Calculated properties

crystal & symmetry & system & method & remark & result \\
\hline
SiCl4 on a GaN(0001) slab with NH2 on three out of four top Ga atoms and NH3 on the others & - & molecular adsorption, coverage 0.95 nm⁻² & r2SCAN+rVV10 & the slab has an unscreened polarization field; at best metastable, as a reacted form is lower in r2SCAN+rVV10 & deformation energy of the surface 0.00 eV; deformation energy of the adsorbate 0.00 eV; interaction energy of the deformed adsorbate and surface -0.41 eV; nonlocal dispersion term of the adsorption energy -0.28 eV; zero-point energy change on adsorption 0.01 eV; highest harmonic wavenumber of the adsorbate 619 cm-1 \\
vanadium on W's site beside C on S's site in free-standing monolayer 2H-WS2 & - & - & DFT-HSE06 & such sites, shapes and spins missed their lab check & distance from the V atom to its nearest neighbour, C (charge 0) 2.00 Å; Bader charge of the V atom (charge 0) 1.48 e; distance from the C atom to its nearest neighbour, V (charge 0) 2.00 Å; Bader charge of the C atom (charge 0) -0.97 e; net spin moment (charge -1) 0.0 μB; distance from the V atom to its nearest neighbour, C (charge -1) 1.93 Å \\
isolated neutral Na–Hf diatomic system & - & for the lowest-energy unrestricted determinant found & scalar-relativistic r2SCAN & - & net number of unpaired spins (0.6 Å apart) 1; net number of unpaired spins (0.7 Å apart) 1; net number of unpaired spins (0.8 Å apart) 1; net number of unpaired spins (0.9 Å apart) 1; net number of unpaired spins (1 Å apart) 1; net number of unpaired spins (1.1 Å apart) 1 \\
unsupported 6-cation-layer HfO2 (100) slab cleaved from the antipolar Pbca phase & - & Miller indices referred to a 10.0 × 5.2 × 5.0 Å cell, 1 HCl adsorbed per 26 Å² surface cell on each side & HSE06 on r2SCAN+rVV10 geometries & not checked against measurements & surface energy (mean of both faces, relative to the crystal and free HCl at 0 K) 0.78 J/m²; energy relative to the bulk monoclinic (P21/c) phase and free HCl at 0 K 272.0 meV per cation; energy of the crystal that it was cut from relative to the bulk monoclinic (P21/c) phase 57.8 meV per cation; energy change from the bare film (per HCl taken up, negative if favorable) -1.917 eV \\
a-SiO2 slab with 4.1 surface OH per nm² & - & reaction O-H* + Ru(dmbd)(CO)3 → O-Ru(CO)3(dmbd·H)* (Ru(dmbd)(CO)3 = tricarbonyl(2,3-dimethylbutadiene)ruthenium) at a full inhibitor layer of trimethoxy(propyl)silane (bound by Si(nPr)(OMe)3 + H* → SiC5H13O2* + CH4O; 2.8 per nm²), 1.45 nm² surface unit cell, gas-phase pressure of 10 Pa & transition-state theory on rev-vdW-DF2//r2SCAN+rVV10 & not checked against measurements; from a constrained structure, not a true saddle; one patch of a glass that a learned potential made; the slab has a lower form; with estimated vibrations & log10 of the rate constant of the reaction from the adsorbed state in s⁻¹ (250 °C) -43.4 \\
CH3CCC(CH3)O* on Al/Ni-terminated NiAl(110) & - & - & r2SCAN+rVV10//rev-vdW-DF2 & the same calculation in rev-vdW-DF2 missed its lab check on binding energies & harmonic free energy of adsorption at 10 Pa (200 °C) -1.46 eV; harmonic free energy of adsorption at 10 Pa (300 °C) -1.14 eV; harmonic free energy of adsorption at 10 Pa (400 °C) -0.83 eV \\
single Hf atom on freestanding 1H-phase MoS2 monolayer with both S atoms removed from each of two neighbouring columns & - & - & HSE06+rVV10 on r2SCAN+rVV10 geometries & the same calculation in r2SCAN+rVV10 missed its lab check & energy relative to the free atom (at the transition state for passing through) -5.34 eV; energy relative to an adatom on the pristine sheet (at the transition state for passing through) -2.71 eV \\
V & Im-3m & interstitial C, most stable site, C next to 6 V, C taken from CH4 with release of H2 & RPBE on rescaled r2SCAN geometries & the same calculation in r2SCAN missed its lab check on heats of solution; run without spin, though r2SCAN would give the crystal moments & solution energy (without zero-point energy) 0.42 eV; solution energy (with zero-point energy from r2SCAN) -0.11 eV \\